Simulation summary

compound  space group  system  method  remark  result
GaZn2AgTe4  I-42m, tetragonal  electrons in the conduction band  HSE06 + spin-orbit coupling  -  S at carrier concentration 1e+18 cm⁻³ and T = 600 K -310 uV/K; S at carrier concentration 1e+19 cm⁻³ and T = 600 K -138 uV/K; S at carrier concentration 1e+20 cm⁻³ and T = 600 K -85 uV/K
TaLi6KO6  R-3m, rhombohedral  electrons in the conduction band  r2SCAN + spin-orbit coupling  -  S at carrier concentration 1e+18 cm⁻³ and T = 600 K -783 uV/K; S at carrier concentration 1e+19 cm⁻³ and T = 600 K -585 uV/K; S at carrier concentration 1e+20 cm⁻³ and T = 600 K -386 uV/K; S at carrier concentration 1e+21 cm⁻³ and T = 600 K -187 uV/K
TeSe2O6  P2_1/c, monoclinic  electrons in the conduction band  HSE06 + spin-orbit coupling  -  S at carrier concentration 1e+18 cm⁻³ and T = 600 K -540 uV/K; S at carrier concentration 1e+19 cm⁻³ and T = 600 K -346 uV/K; S at carrier concentration 1e+20 cm⁻³ and T = 600 K -184 uV/K; S at carrier concentration 1e+21 cm⁻³ and T = 600 K -92 uV/K
TiLa3P5  P6_3/mcm, hexagonal  electrons in the conduction band  HSE06 + spin-orbit coupling  -  S at carrier concentration 1e+18 cm⁻³ and T = 600 K 12 uV/K; S at carrier concentration 1e+19 cm⁻³ and T = 600 K 12 uV/K; S at carrier concentration 1e+20 cm⁻³ and T = 600 K 13 uV/K; S at carrier concentration 1e+21 cm⁻³ and T = 600 K 21 uV/K
Zn3Ba2As2O2  I4/mmm, tetragonal  positive charge carriers (holes)  r2SCAN + spin-orbit coupling  The undoped crystal's own electrons and holes change the coefficient by 10 μV/K or more up to 10¹⁸ per cm³ at 600 K and up to 10¹⁹ at 900 K, and the second set's often at heavier doping and lower temperature too. Those values, of which some even have their sign reversed, hang on the gap, and on giving electrons and holes the same relaxation time. r2SCAN usually makes a gap too narrow. HSE06 gives these bands a gap of 0.96 eV  S at carrier concentration 1e+18 cm⁻³ and T = 600 K 503 uV/K; S at carrier concentration 1e+19 cm⁻³ and T = 600 K 371 uV/K; S at carrier concentration 1e+20 cm⁻³ and T = 600 K 200 uV/K; S at carrier concentration 1e+21 cm⁻³ and T = 600 K 75 uV/K
In2Ca3P4  Pnnm, orthorhombic  electrons in the conduction band  r2SCAN + spin-orbit coupling  -  S at carrier concentration 1e+18 cm⁻³ and T = 600 K -567 uV/K; S at carrier concentration 1e+19 cm⁻³ and T = 600 K -370 uV/K; S at carrier concentration 1e+20 cm⁻³ and T = 600 K -184 uV/K; S at carrier concentration 1e+21 cm⁻³ and T = 600 K -44 uV/K
Mo2Sb2O11  R-3m, rhombohedral  electrons in the conduction band  r2SCAN + spin-orbit coupling  -  S at carrier concentration 1e+18 cm⁻³ and T = 600 K -642 uV/K; S at carrier concentration 1e+19 cm⁻³ and T = 600 K -444 uV/K; S at carrier concentration 1e+20 cm⁻³ and T = 600 K -252 uV/K; S at carrier concentration 1e+21 cm⁻³ and T = 600 K -112 uV/K
alpha-Bi2O3  -  electrons in the conduction band  r2SCAN + spin-orbit coupling  -  S at carrier concentration 1e+18 cm⁻³ and T = 600 K -655 uV/K; S at carrier concentration 1e+19 cm⁻³ and T = 600 K -457 uV/K; S at carrier concentration 1e+20 cm⁻³ and T = 600 K -267 uV/K; S at carrier concentration 1e+21 cm⁻³ and T = 600 K -103 uV/K
layered RhLiO2  -  positive charge carriers (holes)  HSE06 + spin-orbit coupling  -  S at carrier concentration 1e+18 cm⁻³ and T = 600 K 844 uV/K; S at carrier concentration 1e+19 cm⁻³ and T = 600 K 646 uV/K; S at carrier concentration 1e+20 cm⁻³ and T = 600 K 447 uV/K; S at carrier concentration 1e+21 cm⁻³ and T = 600 K 250 uV/K
YSc2N3  P-3m1  holes  HSE06 + spin-orbit coupling  -  S at carrier concentration 1e+18 cm⁻³ and T = 600 K 584 uV/K; S at carrier concentration 1e+19 cm⁻³ and T = 600 K 388 uV/K; S at carrier concentration 1e+20 cm⁻³ and T = 600 K 205 uV/K; S at carrier concentration 1e+21 cm⁻³ and T = 600 K 71 uV/K
Ag2SnSiS4  Pmn21  holes  r2SCAN + spin-orbit coupling  -  S at carrier concentration 1e+18 cm⁻³ and T = 600 K 690 uV/K; S at carrier concentration 1e+19 cm⁻³ and T = 600 K 491 uV/K; S at carrier concentration 1e+20 cm⁻³ and T = 600 K 295 uV/K; S at carrier concentration 1e+21 cm⁻³ and T = 600 K 112 uV/K
NbGaCa2O6  C2/m, monoclinic  positive charge carriers (holes)  r2SCAN + spin-orbit coupling  -  S at carrier concentration 1e+18 cm⁻³ and T = 600 K 737 uV/K; S at carrier concentration 1e+19 cm⁻³ and T = 600 K 539 uV/K; S at carrier concentration 1e+20 cm⁻³ and T = 600 K 343 uV/K; S at carrier concentration 1e+21 cm⁻³ and T = 600 K 167 uV/K